DFT results

formula, symmetry, case, theory, remark, result
Mo₂CrRuN₄(11-20), P3m1, slab thickness = 4.2 Å, HSE06, -, electronic DOS in a window of about ±0.2 eV centered on the Fermi energy 0.243 states/eV per atom
Zr₃Zn₂O(001), P4₁32, slab thickness = 3.6 Å, LDA, -, electronic DOS in a window of about ±0.2 eV centered on the Fermi energy 1.058 states/eV per atom
orthorhombic tungsten ditelluride, -, "2D slab, layer count 1", rVV10, -, electronic DOS in a window of about ±0.2 eV centered on the Fermi energy 0.170 states/eV per atom
OsO₂Cl₂, I4/mmm, "2D slab, 2 layers thick", r²SCAN+D3(BJ), doubtful, electronic DOS in a window of about ±0.2 eV centered on the Fermi energy 0.584 states/eV per atom; spin polarization P close to the Fermi level -44.81 %; maximum atom-resolved spin moment 0.424 μ_B